Calculated properties

r2SCAN predicts that a Ga atom (neighbours O at 1.82, 1.91 and 1.96 Å; nearest metal Ga at 3.10 Å; 2.02 Å from the defect) with the most spin in its sphere at an O vacancy holding one H (charge 0; as H on metal; the missing O was bonded to 3 Ga; nearest metals Ga at 1.8 Å, Ga at 2.0 Å, Ga at 2.1 Å, Ga at 3.2 Å and Ga at 3.4 Å) in amorphous Ga-Zn oxide (Ga:Zn = 5:1) (remark: not checked against measurements; a learned potential made the glass; it may ionize in a larger cell; this method's Ga and In couplings were 30 to 70% too small in two measured radicals; the isotropic part lacks core polarization; this form is never the stable one in HSE06) has an isotropic component of the ⁶⁹Ga hyperfine coupling tensor of 4352 MHz, a gallium-69 principal hyperfine value of least magnitude of 4288 MHz, a gallium-69 principal hyperfine parameter A of intermediate magnitude of 4290 MHz and a ⁶⁹Ga HFC tensor principal value of greatest magnitude of 4479 MHz.
LAK on r²SCAN geometries gives a Ga atom (neighbours O at 1.80, 1.87, 1.87 and 1.90 Å; nearest metal In at 3.03 Å; 4.41 Å from the defect) at an O vacancy (charge +1; the missing O was bonded to 2 Ga and 1 Zn; nearest metals Ga at 1.1 Å, Zn at 2.1 Å, Ga at 2.8 Å, Ga at 3.0 Å and Ga at 3.2 Å) in amorphous InGaZnO4 (remark: not checked against measurements; a learned potential made the glass; the isotropic part lacks core polarization; this form is never the stable one in HSE06) an isotropic component of the ⁶⁹Ga hyperfine coupling tensor of 53.3 MHz, a gallium-69 principal hyperfine value of least magnitude of 50.6 MHz, a gallium-69 principal hyperfine parameter A of intermediate magnitude of 50.8 MHz and a ⁶⁹Ga HFC tensor principal value of greatest magnitude of 58.7 MHz.